DFT results

MACE-MPA-0 (machine-learned potential) run on Ta3Zr2Si4 [P21/c] finished: formation energy per atom = -0.8 eV/atom
r2SCAN run on LaBa3O4 [I4/mmm] finished: formation energy per atom = -2.8 eV/atom
SevenNet-l3i5 (machine-learned potential) run on Hf2PbSrO6 [Cm] finished: formation energy per atom = -2.9 eV/atom
PET-OMat-S (machine-learned potential) run on HfPdNiAl [P-6m2] finished: formation energy per atom = -0.7 eV/atom
rVV10 run on Mo2NbSe4Te2 [Cm], two-dimensional (2D) nanosheet, 1-layer finished: formation energy per atom = -0.4 eV/atom
HSE06 run on Pt2CaGeSi [P4/nmm] (remark: doubtful: it includes the strain energy of another functional's geometry) finished: formation energy per atom = -1.0 eV/atom
r2SCAN run on ZnNiRuSc [F-43m] finished: formation energy per atom = -0.3 eV/atom
WC run on Al2MgB6 [P6/mmm] (remark: doubtful: it includes the strain energy of another functional's geometry) finished: formation energy per atom = -0.1 eV/atom
r2SCAN run on PbAgCs2BrCl5 [I4] finished: formation energy per atom = -1.5 eV/atom
PBEsol run on In2Zn2AgNaS6 [Pm] finished: formation energy per atom = -0.7 eV/atom
r2SCAN+rVV10 run on ZrRb2Cl2I4 [C2/m] finished: formation energy per atom = -1.9 eV/atom
HSE06 run on CuY3 [P4/mmm] (remark: doubtful: it includes the strain energy of another functional's geometry) finished: formation energy per atom = -0.1 eV/atom